1. BiScO4 (P2/c): r2SCAN ρ 6.97 g/cm3, energy relative to competing phases 25 meV per atom, E$_{coh}$ 5.06 eV per atom
2. AgAlS$_2$ (P3m1, #156): r2SCAN ρ 4.50 g/cm3, energy relative to competing phases 74 meV per atom, E$_{coh}$ 3.93 eV per atom; vs measured: AgAlS2 (chalcopyrite, I-42d): density = 3.94 g/cm³
3. orthorhombic GeS (Pnma, #62): r2SCAN+rVV10 ρ 4.12 g/cm3, energy relative to competing phases 20 meV per atom, E$_{coh}$ 3.85 eV per atom; vs measured: density = 4.24 g/cm³ (orthorhombic, single crystal, calculated from X-ray cell), cohesive energy = 715 kJ/mol (heats of formation)
4. Li4Ag4Cd3 (R-3m), no spin: r2SCAN ρ 7.04 g/cm3, E$_{coh}$ 2.09 eV per atom, DOS at the Fermi level 0.302 per eV per atom
5. V$_3$N$_2$ (R$\bar{3}$c, #167): r2SCAN ρ 6.18 g/cm3, energy relative to competing phases 47 meV per atom, E$_{coh}$ 5.87 eV per atom, DOS at the Fermi level 0.70 per eV per atom
6. Mn5Co (Cmmm): r2SCAN ρ 6.80 g/cm3, energy relative to competing phases 52 meV per atom, E$_{coh}$ 3.54 eV per atom, DOS at the Fermi level 0.66 per eV per atom
7. ScTe (P6$_3$/mmc, #194): r2SCAN+rVV10 ρ 5.70 g/cm3, energy relative to competing phases 17 meV per atom, E$_{coh}$ 4.68 eV per atom, DOS at the Fermi level 0.59 per eV per atom; vs measured: ScTe (hexagonal, P63/mmc): density = 5.65 g/cm³ (298 K)
8. Ba$_2$AgScO$_4$ (P4/mmm, #123): r2SCAN ρ 5.71 g/cm3, energy relative to competing phases -12 meV per atom, E$_{coh}$ 5.49 eV per atom
9. LaF$_3$ (P6$_3$/mmc, #194): r2SCAN ρ 5.91 g/cm3, energy relative to competing phases 19 meV per atom, E$_{coh}$ 6.13 eV per atom; vs measured: LaF3 (P-3c1): cohesive energy = 6.13 eV per atom (heats of formation); LaF3 (hexagonal, P-3c1): density = 5.94 g/cm³
10. NaInSi$_2$O$_6$ pyroxene: r2SCAN+rVV10 ρ 4.18 g/cm3, energy relative to competing phases -28 meV per atom, E$_{coh}$ 5.74 eV per atom; vs measured: density = 4.13 g/cm³ (pyroxene, calculated from X-ray cell)
11. KAg$_2$PS$_4$ (I$\bar{4}$2m, #121): r2SCAN+rVV10 ρ 3.90 g/cm3, energy relative to competing phases -22 meV per atom, E$_{coh}$ 3.47 eV per atom
12. ScTi2N2 (Immm): r2SCAN ρ 4.54 g/cm3, energy relative to competing phases 49 meV per atom, E$_{coh}$ 6.29 eV per atom, DOS at the Fermi level 0.51 per eV per atom
13. V$_3$GaN (Cmcm, #63): r2SCAN ρ 6.64 g/cm3, energy relative to competing phases 4 meV per atom, E$_{coh}$ 5.10 eV per atom, DOS at the Fermi level 0.49 per eV per atom
14. Mg2VWO6 (P1): r2SCAN+U+rVV10 ρ 6.04 g/cm3, energy relative to competing phases 59 meV per atom
15. Au$_4$Tl$_2$Si (C2/m, #12): r2SCAN ρ 12.88 g/cm3, energy relative to competing phases -3 meV per atom, E$_{coh}$ 3.30 eV per atom, DOS at the Fermi level 0.25 per eV per atom
16. Ba3Sn2 (I4/mmm): r2SCAN+rVV10 ρ 5.11 g/cm3, energy relative to competing phases 227 meV per atom, E$_{coh}$ 3.33 eV per atom, DOS at the Fermi level 0.51 per eV per atom
17. Ti6BN3 (P21/m): r2SCAN ρ 4.96 g/cm3, energy relative to competing phases 98 meV per atom, E$_{coh}$ 6.23 eV per atom, DOS at the Fermi level 0.51 per eV per atom
18. Li$_6$Mg (R$\bar{3}$, #148): r2SCAN ρ 0.75 g/cm3, energy relative to competing phases 5 meV per atom, E$_{coh}$ 1.61 eV per atom, DOS at the Fermi level 0.48 per eV per atom
19. MgFeGe (P4/nmm, #129): revTPSS ρ 5.47 g/cm3, DOS at the Fermi level 0.43 per eV per atom
20. chalcopyrite CuInSe2 (I-42d): r2SCAN ρ 5.68 g/cm3, energy relative to competing phases -35 meV per atom, E$_{coh}$ 3.40 eV per atom; vs measured: density = 5.77 g/cm³ (chalcopyrite), cohesive energy = 3.239 eV per atom (heat of atomization)
21. PrHoTe2 (R3m): r2SCAN+rVV10 ρ 7.62 g/cm3, energy relative to competing phases -15 meV per atom, DOS at the Fermi level 0.27 per eV per atom
22. CuAlSnS4 (Imma): r2SCAN+rVV10 ρ 4.27 g/cm3, energy relative to competing phases -15 meV per atom, E$_{coh}$ 4.16 eV per atom; vs measured: CuAlSnS4 (α, cubic): density = 4.08 g/cm³ (direct density measurement)
23. Y$_2$W$_2$O$_7$ (R3m, #160): r2SCAN ρ 8.11 g/cm3, energy relative to competing phases 175 meV per atom, E$_{coh}$ 6.83 eV per atom
24. ScV$_2$O$_6$ (Cm, #8): r2SCAN+U ρ 3.35 g/cm3, energy relative to competing phases 56 meV per atom